Computed values

* C14H14BrNO (P-1): r2SCAN+rVV10 dNN(H–O) 0.97 Å, dNN(C–H) 1.08 Å, smallest carbon–carbon separation d_min 1.35 Å, dNN(C–N) 1.36 Å, dNN(H–Br) 2.35 Å
* Cs2BaCd2O4 (cesium barium cadmium oxide) (C2/m): r2SCAN dNN(Cd–O) 2.10 Å, dNN(Ba–O) 2.70 Å, dNN(Cs–O) 3.04 Å